Calculated properties

## the aqueous conversion of [Ce(C4H4O6)(H2O)6]²⁺ (square antiprismatic, singlet, ligand bound by 1 alcohol O and 1 carboxyl O, protonated at alcohol O and carboxyl O) to [Ce(C4H4O6)(H2O)7]²⁺ (capped square antiprismatic, singlet, ligand bound by 1 alcohol O and 1 carboxyl O, protonated at alcohol O and carboxyl O), balanced by liquid water; ligand, in any protonation state: L-tartrate
ωB97M-V/SMD//B3LYP-D4 with 12 explicit outer waters and a learned potential's vibrations results
remark: not checked against measurements; unsure by about 10 kJ/mol
standard Gibbs energy change at 25 °C: 8.0 kJ mol⁻¹